When a (100)-oriented surface of Nb3MoCN2 [Immm, No. 71] (8.7 Å film) is calculated with DFT (PBEsol), the surface energy σ is 1.89 J/m². We ran r2SCAN meta-GGA on a neutral native Te interstitial in CaIn2SnTe4 [P2/m, No. 10] (32-atom cell) and found that its largest displacement magnitude among host-lattice atoms is 2.095 angstrom. When a sheet of Sb2SSeI2 [Pm] (1 layer) is calculated with TASK, the reciprocal of the direction-averaged inverse hole effective mass is 0.931 m₀. When a (10-11)-oriented surface of potassium metatantalate [R-3, No. 148] (13.6 Å film) is calculated with optB86b-vdW, the conduction band minimum below the vacuum level is 1.74 eV.